DFT results

1. SnGe2N4(010) (P21/m), 4.8 Å film: DFT (PBEsol) (remark: doubtful: it includes the strain energy of another functional's geometry) surface energy 1.9 J/m²